{"formula": "Os4GeSi3", "sg": "R3", "case": "+3% biaxial strain in the (11-20) plane, other dimensions held", "xc": "PBEsol", "remark": "doubtful", "directionally averaged hole effective mass (harmonic mean) [mₑ]": 0.696}